DFT results

Q: What does transition-state theory on HSE06-D3(BJ)//r²SCAN+rVV10 give for tetrakis(dimethylamido)titanium adsorbed on a full inhibitor layer of butanethiol (bound by BuSH + OH* → C4H9S* + H2O; 2.7 per nm²) on amorphous TiO<sub>2</sub> surface with an OH density of 4.1 nm⁻² (supercell area 1.46 nm², p<sub>gas</sub> = 10 Pa) (remark: not checked against measurements; one patch of a glass that a learned potential made; with estimated vibrations)?
A: The log10 θ<sub>eq</sub> of the intact molecule at 250 °C, neglecting reactions is -6.5.

Q: What does LAK give for CaRh<sub>2</sub>P<sub>2</sub> in I4/mmm (at the r2SCAN equilibrium geometry)?
A: The v<sub>F</sub> (Fermi-surface average) is 3.77 ×10⁵ m/s.

Task: estimate the r2SCAN meta-GGA result for an extra Al atom in organosilicate glass (SiCOH) with CH2 as a quarter of its bridges (charge +1, mean over cells' lowest sites) (remark: the glass is a bond-switching model).
Answer: Bader partial charge of aluminum 2.43 e and M<sub>tot</sub> 0 μB

Task: estimate the r2SCAN meta-GGA result for B-substituted wurtzite AlN (8.33% cation-site substitution) ((0001) thin film under -2% biaxial strain, one quasirandom Al<sub>44</sub>B<sub>4</sub>N<sub>48</sub> supercell, monodomain state) (remark: the same calculation in r2SCAN+rVV10 missed its lab check).
Answer: piezoelectric modulus d<sub>33</sub>,f of a laterally clamped film along the surface normal 1.96 pm/V

Task: estimate the GGA-PBEsol result for Lu-substituted wurtzite GaN (8.33% cation-site substitution) ((0001) film, 0% biaxial strain, Ga<sub>44</sub>Lu<sub>4</sub>N<sub>48</sub> SQS cell, homogeneous polarization switching via the h-BN-like structure) (remark: the same calculation in r2SCAN+rVV10 missed its lab check; real films switch at far lower fields).
Answer: forward intrinsic coercive field (maximum-slope estimate from the switching path) 39.3 MV/cm and E<sub>c</sub> (intrinsic, max. path slope, backward) 39.4 MV/cm

Task: estimate the RPBE on rescaled r²SCAN geometries result for a freestanding nanowire (growth direction [001], diameter 0.78 nm) of titanium aluminide (TiAl) in P4/mmm (indices of the four-atom cell, 12 atoms per repeat, as Al6Ti6).
Answer: electronic density of states at the Fermi energy, N(E<sub>F</sub>) 0.597 states/(eV atom)

Q: What does rev-vdW-DF2 give for the reaction CH2CNHCH2* → CH2CNHCH* + H* on Ru(0001)?
A: The transition-state C–H bond length for the bond being broken is 1.54 angstrom, the ν<sub>imag</sub> of the transition state (magnitude, slab frozen) is 821 cm-1, the net Bader charge of the adsorbate at the transition state is -0.60 e and the ZPE(TS) − ZPE(reactant state) is -0.17 eV.

Q: What does r²SCAN + Landauer transport give for Ti at the Σ11 (113)[1-10] STGB in fcc Rh (substitutional (Rh replaced), solute loading 2.78 atoms per nm²) (remark: this method missed its lab check on pure metals' clean boundaries; may not be converged)?
A: The ΔRA relative to the clean boundary is 0.115 fΩ m², the ASR (area-specific resistance) is 0.309 fΩ m², the mean electron reflectance is 42.2 % and the areal Landauer conductance is 1.365 ×10¹⁵ S/m².